{"formula": "HCOOH* → COOH* + H* on Ru(0001) precovered with 11.8 F/nm²", "case": "slab area 1.02 × 10⁻¹⁴ cm² per cell", "xc": "harmonic transition-state theory on r2SCAN+rVV10//rev-vdW-DF2", "remark": "the same calculation in rev-vdW-DF2 missed its lab check on clean surfaces' barriers", "log10(kf/s⁻¹) at 200 °C": -2.2, "log10(kf/s⁻¹) at 300 °C": 0.2, "log10(kf/s⁻¹) at 400 °C": 2.0, "log10 of the backward rate constant in site⁻¹ s⁻¹ at 300 °C and unit coverages": 10.4}
{"formula": "the reaction SiI2CH2CHCH2* → CH2CHCH2* + SiI2* on Co/Si-terminated CoSi2(110)", "xc": "harmonic transition-state theory on optB88-vdW//rev-vdW-DF2", "remark": "the same calculation in rev-vdW-DF2 missed its lab check on barriers; no saddle, and the path may rise further", "log10(kf/s⁻¹) at 200 °C": 3.2, "log10(kf/s⁻¹) at 300 °C": 5.2, "log10(kf/s⁻¹) at 400 °C": 6.5}
{"formula": "wurtzite ZnO(0001) capacitor with shorted MoSi2(110) electrodes", "case": "8 cation planes thick, tetragonal MoSi2 strained to fit the film, abrupt single-domain model, at the interface that the polarization points away from", "xc": "r2SCAN+rVV10", "remark": "not checked against measurements; the electrode is strained by up to 5.6%", "areal density of contacts between oxygen in the film and silicon in the electrode [per nm²]": 4.8, "minimum distance between O in the film and Si in the electrode [Å]": 1.76, "average O(film)–Si(electrode) contact distance [Å]": 1.77, "areal density of contacts between oxygen in the film and molybdenum in the electrode [per nm²]": 4.8, "minimum distance between O in the film and Mo in the electrode [Å]": 2.35, "average O(film)–Mo(electrode) contact distance [Å]": 2.40}
{"formula": "reaction SiH2Cl2* → SiH2Cl* + Cl* on Si-terminated IrSi(011) (axes b < a < c) precovered with 8.9 Cl per nm²", "case": "slab area 1.57 × 10⁻¹⁴ cm² per cell", "xc": "rev-vdW-DF2", "remark": "this method missed its lab check on clean surfaces' barriers; the layer rearranges into a higher form than its reference, and a lower one may exist; the clean surface's value is doubtful", "transition-state destabilisation relative to the clean surface, both energies referenced to the gas (positive = less stable) [eV]": 0.85}
{"formula": "hexagonal HfB2", "sg": "P6/mmm", "case": "La_Hf defect, chemical potentials bounded by the elemental phases or spontaneous vacancy formation, competing compounds not considered", "xc": "optB86b-vdW on r2SCAN geometries", "remark": "not checked against measurements; may not be converged with the cell's size", "defect formation energy of dissolved La, Hf-rich chemical potentials, bulk La reference [eV]": 4.41, "defect formation energy of dissolved La, B-rich chemical potentials, bulk La reference [eV]": 1.29}
{"formula": "Cl/Ag(110) (single adatom)", "xc": "transition-state theory on RPBE with r2SCAN+rVV10's prefactor", "remark": "the same calculation in r2SCAN+rVV10 missed its lab check on barriers", "single-path hopping rate in the most favourable direction at 25 °C [s⁻¹]": 8.4e+08, "single-path hopping rate in the most favourable direction at 100 °C [s⁻¹]": 2.6e+09, "single-path hopping rate in the most favourable direction at 250 °C [s⁻¹]": 9.2e+09}
{"formula": "ZnO", "case": "Li_Zn-Ag_Zn associate, most stable geometry for each charge state", "xc": "DD-r2SCAN", "remark": "not checked against measurements", "ΔV_rel (q = -1, EF = EV) [Å³]": 2.4, "ΔV_rel (q = -1, EF = EC) [Å³]": -0.1, "dE_f/dε_∥ ((001) biaxial strain, tension positive, charge state -1, EF = E_VBM) [meV/%]": -3, "minimum ∂E_form/∂ε over orientations, uniaxial tension along [100] with lateral relaxation, charge state -1, Fermi level at Ev [meV/%]": -3, "formation energy change per unit tensile strain under [100] uniaxial stress, highest value over orientations, q = -1, EF at the valence band maximum [meV/%]": 1}
{"formula": "amorphous In-Ga-O with In:Ga = 1:2", "case": "In atom (bonded to 5 O; 3.12 Å from the defect) at an O vacancy holding one H (charge +1; as H on metal; the missing O was bonded to 2 In and 1 Ga; nearest metals Ga at 1.9 Å, In at 2.7 Å, Ga at 3.0 Å, Ga at 3.2 Å and In at 3.2 Å)", "xc": "DFT (r2SCAN)", "remark": "not checked against measurements; a learned potential made the glass; without the cell's charged background, about 0.2 eV higher per unit of positive charge; with the core hole its sign may differ", "In 1s binding energy shift without final-state effects, relative to the In average in the defect-free film [eV]": 0.05, "initial-state In 1s core-level binding energy shift relative to the same atom in the defect-free structure [eV]": 0.23}